r2SCAN predicts that Ca2SnF8 [C2/m] (+0.75% shear strain between [010] and [001]) (remark: without LO-TO splitting) has a maximum zone-center phonon frequency (no LO-TO splitting) of 626 cm^-1.